- Pt₄AgCu₅, slab model of the (101) surface, film thickness ca. 8 Å, Miller indices {501} in the underlying tetragonal lattice, Ni substitution at the outermost Cu positions: DFT (PBEsol) magnetic moment 0.05 μ_B/atom
- In₄Sn₅ (I4/mmm), lead on the tin site (Pb_{Sn}) (next to 8 In and 4 Sn), 1 out of 15: vdW-DF2 (remark: doubtful) mean density of states in a window of roughly ±0.4 eV centred on E_F 0.466 states/eV per atom
- Hf₂Zr₂Nb₃N₇ (C2/m): r²SCAN+SOC mean density of states in a window of roughly ±0.4 eV centred on E_F 0.349 states/eV per atom
- Au₂Ag (I4/mmm), lithium on the silver site (Li_{Ag}), 1 out of 9: MACE-MPA-0 (machine-learned potential) substitutional energy -1.04 eV
- lead dioxide (PbO₂) (I4/m), (100) surface plane, 11.2 Å thick film: DFT (PBEsol) (remark: doubtful: the gap is so narrow that the bands may be crossed or inverted) calculated E_g (direct) 0.365 eV
- Sc3Ru3Ge2Si (P-62m), (10-10) surface, 6.0 Å film: SevenNet-0 (machine-learned potential) γ_surf 1.69 J m⁻²
- Ba6NO3F2 (C2/m): r²SCAN+D4 mean density of states in a window of roughly ±0.4 eV centred on E_F 0.191 states/eV per atom
- W₃MoGe₂Si₆ (C2/m), neutral antisite tungsten on the germanium sublattice (W_{Ge}), 36-atom simulation cell, with respect to the elemental phases: MACE-MPA-0 (machine-learned potential) E_form 1.67 eV
- CaZrP2, (11-20) film, about 9 Å thick (on the ordered crystal's own axes), with Mg for the outermost Ca: DFT (PBEsol) WF 4.50 eV
- Cd₃InAlO₆ (R3m), neutral oxygen-site vacancy (V_{O}) (site 3 of 6), supercell size: 33 atoms: r2SCAN meta-GGA maximum displacement of a host atom from its unrelaxed position 0.298 Å
- Cr₆Rh₅Pt (Immm): PET-OMat-S (machine-learned potential) V/N 13.2 A^3/atom
- ordered Sr₀.₂₅Ca₀.₇₅Cu (P3m1): MS0 mean density of states in a window of roughly ±0.4 eV centred on E_F 0.582 states/eV per atom